{"formula": "elementary step MoO((CH3)3CN)* → Mo((CH3)3CN)* + O* over Mo(111)", "xc": "rev-vdW-DF2", "length of the breaking Mo-O bond in the transition state [Å]": 2.94, "ν_imag of the transition state (magnitude, slab frozen) [cm⁻¹]": 64, "net adsorbate charge at the transition state from Bader analysis [e]": -1.44, "change in forward activation energy on including zero-point energy [eV]": -0.01}